DFT results

Calculations on LaGaF (space group R-3m) with r2SCAN meta-GGA yield a Vzz(La) of -2.55 ×10²¹ V/m², an EFG asymmetry parameter η at the La site of 0.00, an unsigned quadrupole coupling constant (QCC) of La of 12.7 MHz, a highest zero-field quadrupole resonance frequency of the La nuclei of 2.72 MHz, a Vzz(Ga) of -2.10 ×10²¹ V/m² and an EFG asymmetry parameter η at the Ga site of 0.00. Calculations on CeNi9Si2 (space group I4_1/amd) with r2SCAN meta-GGA yield a Vzz(Si) of 2.58 ×10²¹ V/m² and an EFG asymmetry parameter η at the Si site of 0.03. Calculations on C16H20Cl2CuN8O6 (space group P-1) with r²SCAN+rVV10 yield a Vzz(Cu) of -14.7 ×10²¹ V/m², an EFG asymmetry parameter η at the Cu site of 0.33, an unsigned quadrupole coupling constant (QCC) of Cu of 78.0 MHz, a highest zero-field quadrupole resonance frequency of the Cu nuclei of 39.7 MHz, a Vzz(Cl) of 10.2 ×10²¹ V/m² and an EFG asymmetry parameter η at the Cl site of 0.15. With r²SCAN+U, we obtain for ScCrNbO6 (space group P-31c) a Vzz(O) of 3.89 ×10²¹ V/m², an EFG asymmetry parameter η at the O site of 0.33, an unsigned quadrupole coupling constant (QCC) of O of 2.40 MHz and a highest zero-field quadrupole resonance frequency of the O nuclei of 0.707 MHz. With r2SCAN meta-GGA, we obtain for BaAlF6 (space group R-3m) a Vzz(Ba) of 5.59 ×10²¹ V/m², an EFG asymmetry parameter η at the Ba site of 0.00, an unsigned quadrupole coupling constant (QCC) of Ba of 31.9 MHz, a highest zero-field quadrupole resonance frequency of the Ba nuclei of 15.9 MHz, a Vzz(Al) of -0.39 ×10²¹ V/m² and an EFG asymmetry parameter η at the Al site of 0.00. With r2SCAN meta-GGA, we obtain for LiTaO3 (lithium tantalate) (space group P4/mbm) a Vzz(Li) of 0.157 ×10²¹ V/m², an EFG asymmetry parameter η at the Li site of 0.73, an unsigned quadrupole coupling constant (QCC) of Li of 0.152 MHz, a highest zero-field quadrupole resonance frequency of the Li nuclei of 0.082 MHz, a Vzz(Ta) of -4.09 ×10²¹ V/m² and an EFG asymmetry parameter η at the Ta site of 0.00. With r²SCAN+rVV10, we obtain for K4Re2OCl10 (space group I4/mmm) a Vzz(Re) of -27.5 ×10²¹ V/m², an EFG asymmetry parameter η at the Re site of 0.00, an unsigned quadrupole coupling constant (QCC) of Re of 1290 MHz, a highest zero-field quadrupole resonance frequency of the Re nuclei of 387 MHz, a Vzz(O) of 4.12 ×10²¹ V/m² and an EFG asymmetry parameter η at the O site of 0.02. With r²SCAN+U, we obtain for MnVO4 (space group Cmcm) a Vzz(Mn) of 4.39 ×10²¹ V/m², an EFG asymmetry parameter η at the Mn site of 0.01, an unsigned quadrupole coupling constant (QCC) of Mn of 35.1 MHz, a highest zero-field quadrupole resonance frequency of the Mn nuclei of 10.5 MHz, a Vzz(V) of 3.25 ×10²¹ V/m² and an EFG asymmetry parameter η at the V site of 0.33. With r²SCAN+rVV10, we obtain for K2CuHCl6 (space group P2_1/c) a Vzz(K) of 1.10 ×10²¹ V/m², an EFG asymmetry parameter η at the K site of 0.44, an unsigned quadrupole coupling constant (QCC) of K of 1.61 MHz, a highest zero-field quadrupole resonance frequency of the K nuclei of 0.831 MHz, a Vzz(Cu) of -11.6 ×10²¹ V/m² and an EFG asymmetry parameter η at the Cu site of 0.05. Calculations on ZrWFe4 (space group F-43m) with r2SCAN meta-GGA yield a Vzz(Zr) of 0.00 ×10²¹ V/m², a Vzz(W) of 0.00 ×10²¹ V/m², a Vzz(Fe) of -4.62 ×10²¹ V/m² and an EFG asymmetry parameter η at the Fe site of 0.00. With r2SCAN meta-GGA, we obtain for ZrNi4B (space group P6/mmm) a Vzz(B) of -0.78 ×10²¹ V/m², an EFG asymmetry parameter η at the B site of 0.00, an unsigned quadrupole coupling constant (QCC) of B of 0.762 MHz and a highest zero-field quadrupole resonance frequency of the B nuclei of 0.381 MHz. Calculations on YZrSb (space group P4/nmm) with r²SCAN+rVV10 yield a Vzz(Y) of -4.92 ×10²¹ V/m², an EFG asymmetry parameter η at the Y site of 0.00, a Vzz(Zr) of 2.26 ×10²¹ V/m², an EFG asymmetry parameter η at the Zr site of 0.00, an unsigned quadrupole coupling constant (QCC) of Zr of 9.61 MHz and a highest zero-field quadrupole resonance frequency of the Zr nuclei of 2.88 MHz.